DFT results

Within r2SCAN+rVV10, the reaction O-H* + SiMe3(OEt) → O-SiMe2(OEt)* + CH4 (first ligand exchange) on α-cristobalite SiO2(101) with 4.9 single silanols per nm² (1.63 nm² cell) is found to have a length of the newly formed Si-O bond in the product of 1.62 Å.

The etch step (*O)2(*SiH)SiH + H2O2(g) → (*O)2SiH(OH) + *SiH(OH) (H2O2 breaking the Si-Si dimer bond; O inserted in two of its back bonds) on Si(100)-(2×1) passivated with one H per dimer atom (two per dimer) (cell area 1.18 nm²) was studied in r2SCAN+rVV10, where its length of the new Si-O bond in the product (shorter of two) equals 1.63 Å and its length of the new Si-O bond in the product (longer of two) equals 1.64 Å.

Within r2SCAN+rVV10, the reaction SiH3Me → SiH2Me* + H* (SiH3Me = methylsilane) on a-Al$_{2}$O$_{3}$ (7.2 OH/nm²) (supercell area of 1.11 nm²) (remark: one patch of a glass that a learned potential made; the slab has a lower form) is found to have a Si–O bond length of the newly formed bond in the product of 1.73 Å and a H–Al bond length of the newly formed bond in the product of 1.60 Å.